DFT results

formula, space group, method, result
Ga2Al3O8, C2/m, MACE-MPA-0 (machine-learned potential), lowest zone-center optical phonon frequency (negative if imaginary) 147.9 cm⁻¹
CdHgZn3Se5, "Imm2, orthorhombic", r2SCAN, a-axis lattice constant 4.121 Å; cell parameter along the b axis 4.121 Å; unit-cell parameter c 29.61 Å; density 5.969 g cm⁻³; nearest-neighbor distance averaged over all atoms 2.503 Å